DFT results

Mg2Si2AsP3 in C2 was studied in DFT-HSE06, where its calculated E_gap equals 1.92 eV.

Mg2Ge3O8 in P4332, no. 212 was studied in DFT-r2SCAN, where its calculated E_gap equals 4.23 eV.

Within r2SCANh, cubic perovskite PTO is found to have a calculated E_gap of 2.60 eV.

BeCdSe2 in I-42d, no. 122 was studied in DFT-HSE06, where its calculated E_gap equals 2.81 eV.